DFT results

## Mg8O (magnesium oxide) (space group F-43m)
r2SCAN+rVV10 results
volume: 21.0 Å³ per atom

## rock-salt LaTe (space group Fm-3m)
r2SCAN results
ratio of the second-greatest to the greatest of the three principal plasma energies: 1
share of sunlight that a flat surface absorbs: 52 %
transmittance of daylight through a film 10 nm thick: 73 %
plasmonic quality −ε1/ε2 at 633 nm: 0.13
reflectance at 633 nm: 33 %
contrast of the reflectance between polarisations at 633 nm: 0 points

## Be15CrO16 (space group P-4m2)
r2SCAN+U results
volume: 7.1 Å³ per atom

## Li2MgGa4 intermetallic (space group P6_3/mmc)
r2SCAN results
ratio of the second-greatest to the greatest of the three principal plasma energies: 1
share of sunlight that a flat surface absorbs: 39 %
transmittance of daylight through a film 10 nm thick: 7 %
plasmonic quality −ε1/ε2 at 300 nm: 1.43
reflectance at 300 nm: 75 %
contrast of the reflectance between polarisations at 300 nm: 5 points

## CaTa2O6 (space group Pnma)
HSE06 results
calculated least direct gap: 5.15 eV
calculated band gap with spin-orbit coupling: 5.13 eV
expt.: CaTa2O6 (phase not stated): band gap 4.0 eV

## Ra2BaNb2O8 (radium barium niobium oxide) (space group C2/c), (001) slab
r2SCAN results
surface energy: 0.59 J/m²

## AgH2InP2Sr2 (space group P-4m2)
HSE06 results
calculated least direct gap: 1.20 eV

## Co3AlO6 (space group R-3)
r2SCAN results
lattice thermal conductivity along a at 300 K by the Boltzmann equation in r2SCAN: 51.58 W/(m K)
lattice thermal conductivity along b at 300 K by the Boltzmann equation in r2SCAN: 51.58 W/(m K)
lattice thermal conductivity along c at 300 K by the Boltzmann equation in r2SCAN: 49.62 W/(m K)
free path beyond which half of the heat is carried at 300 K by the Boltzmann equation in r2SCAN: 126.7 nm
mean lattice thermal conductivity with one isotope of each element at 300 K by the Boltzmann equation in r2SCAN: 50.97 W/(m K)
share of the heat-carrying phonons' scattering that is by four-phonon collisions at 300 K by the Boltzmann equation in r2SCAN: 1.3 %

## Mn2Ge (manganese germanide) (space group Pnma)
r2SCAN results
net magnetic moment: 0.00 μB per atom

## Mn3Sb (manganese antimonide) (space group P6_3/mmc), double counting: fixed, bands: r2scan, kelvin: 600
r2SCAN+DMFT at 600 K with a fixed double counting results
resistivity's change with a tenth of the assumed scattering rate: 1 %
paramagnet's power factor at 600 K by DMFT: 0.0 μW/(cm K²)
paramagnet's electronic thermal conductivity at 600 K by DMFT: 6.9 W/(m K)

## CaMnAlF7 (calcium manganese aluminum fluoride) (space group P2/m), (011) slab
r2SCAN+U results
ionization potential: 6.34 eV

## Al3Si10P3 (space group Pmm2)
r2SCAN+rVV10 results
formation energy: -0.23 eV per atom

## Ca2O12Pb2Ti3Zr (space group P1), (001) slab
r2SCAN results
surface energy: 0.97 J/m²

## Cr(IO3)(SeO3) (space group P3)
r2SCAN+U results
formation energy: -1.12 eV per atom

## LiY2Au6 intermetallic (space group I4/mmm)
r2SCAN results
net magnetic moment: 0.00 μB per atom

## YNiAl2 (space group Cmcm)
r2SCAN results
density: 4.72 g/cm³
energy above competing phases: -41 meV/atom
cohesive energy: 4.67 eV/atom
states at Fermi level: 0.38 per eV per atom